1. GaN (000-1)/WSi2 interface: r2SCAN with HSE06 band edges (remark: this method failed its lab check) E_c − E_F at the interface -0.19 eV, E_F − E_v at the interface 3.34 eV
2. 3C-SiC (110)/Na interface: r2SCAN with HSE06 band edges (remark: this method failed its lab check) E_c − E_F at the interface 0.79 eV, E_F − E_v at the interface 1.43 eV
3. diamond (111)/Zr5Si3 interface: r2SCAN with HSE06 band edges (remark: this method failed its lab check) E_c − E_F at the interface 3.94 eV, E_F − E_v at the interface 1.36 eV
4. As (0001)/hexagonal Si3N4 (0001) contact: r2SCAN+rVV10 with HSE06 band edges (remark: this method failed a lab check: a barrier's change between two metals on one substrate) E_c − E_F at the interface 4.38 eV, E_F − E_v at the interface 1.41 eV
5. AlN (000-1)/ScNi2 interface: r2SCAN with HSE06 band edges (remark: this method failed its lab check) E_c − E_F at the interface 1.51 eV, E_F − E_v at the interface 4.10 eV
6. I4/mmm TiGa3(112) on Fd-3m Gd2Ti2O7(100): r2SCAN+rVV10 with HSE06 band edges (remark: this method failed a lab check: a barrier's change between two metals on one substrate; 4f levels left out) E_c − E_F at the interface 1.39 eV, E_F − E_v at the interface 3.10 eV
7. BeTe (001)/Zr2Ag interface: r2SCAN with HSE06 band edges (remark: this method failed its lab check) E_c − E_F at the interface 1.24 eV, E_F − E_v at the interface 1.16 eV
8. Ti2CCl2/monolayer PtS2: r2SCAN+rVV10 with HSE06 band edges (remark: this method failed a lab check: a barrier's change between two contacts, against spectra) E_c − E_F at the interface 0.431 eV, E_F − E_v at the interface 2.219 eV
9. ZnO (0001)/MgGa2 interface: r2SCAN with HSE06 band edges (remark: this method failed its lab check) E_c − E_F at the interface -1.23 eV, E_F − E_v at the interface 3.73 eV
10. Ge (110)/TaSi2 interface: r2SCAN with HSE06 band edges E_c − E_F at the interface 0.68 eV, E_F − E_v at the interface -0.03 eV
11. Sn-terminated CaSnO3 (010)/Cr (110) interface: r2SCAN+rVV10 with HSE06 band edges (remark: the interface didn't stay intact) E_c − E_F at the interface 0.67 eV
12. ZrH2 (101)/LiNbO2 (0001) contact: r2SCAN+rVV10 with HSE06 band edges (remark: this method failed a lab check: a barrier's change between two metals on one substrate) E_c − E_F at the interface 2.19 eV, E_F − E_v at the interface 0.17 eV